First-principles data

LaIn<sub>2</sub> in Cmmm; SevenNet-l3i5 (machine-learned potential); shear modulus (VRH average) 11.28 GPa; polycrystalline Young's modulus (Hill) 30.93 GPa; stiffness matrix element C11 67.10 GPa; stiffness matrix element C12 46.32 GPa; stiffness matrix element C13 36.19 GPa; stiffness matrix element C33 34.73 GPa
MgPb<sub>3</sub>TeSe<sub>3</sub> in P1, on the lattice of MgCd3TeSe3; HSE06; computed smallest direct gap 1.281 eV
SnWO5 in C2, +3% uniaxial strain along [010]; r2SCAN; directional harmonic mean hole mass ⟨1/m<sub>h</sub>*⟩⁻¹ 3.157 m_0; E(ε) − E(0) 4.614 meV/atom; axial stress under uniaxial loading (tensile positive) 4.412 GPa
PbHgSSe in P3m1; PBEsol; directional harmonic mean hole mass ⟨1/m<sub>h</sub>*⟩⁻¹ 0.514 m_0
Y6SiC2I6 in C2/m; r2SCAN+D3(BJ); enthalpy of formation -1.41 eV atom⁻¹
FePt<sub>6</sub>Ag in P4/mmm; PBEsol; total magnetic moment per atom 0.54 Bohr magnetons per atom
Pb4STe3 in R3m; r2SCAN; volume 34.1 Å³ per atom
PbGeO3 in Pmmn; r2SCAN+rVV10; ρ<sub>calc</sub> 7.752 g/cm^3; mean nearest-neighbour distance 1.838 Å; a-axis length 4.713 Å; lattice constant b 5.605 Å; lattice parameter c 5.317 Å; mean Ge-site bond distance (CN = 3) 1.716 Å [observed: PbGeO3 (phase not stated): density = 6.54 g/cm³ (single crystal)]